Simulation summary

Crystal & Symmetry & Theory & Hydrostatic pressure coefficient of the energy gap [meV/GPa] & Calculated band gap volume deformation potential [eV] & Calculated slope of the minimum direct gap vs. ln(V/V$_{0}$) [eV] & B [GPa] \\
\hline
O$_{6}$Sn$_{2}$Zr & P-31m & r2SCAN & 37.4 & -7.40 & -7.40 & 198 \\